Calculated properties

According to r²SCAN, W3La deposited on a-SiO2 (remark: a learned potential made the glass; the effective work function missed its lab check) has a unrelaxed work of separation of 1.981 J/m².